Calculated properties

At the PET-OMAD-S (machine-learned potential) level, RuSeTe (Pmn2₁) shows a minimum optical phonon frequency ω_min at the Γ point (imaginary modes negative) of 102.2 cm⁻¹. At the PET-MAD-S 1.6 (machine-learned potential) level, TiMoN₂ (P6̄m2) shows a minimum optical phonon frequency ω_min at the Γ point (imaginary modes negative) of 192.0 cm⁻¹.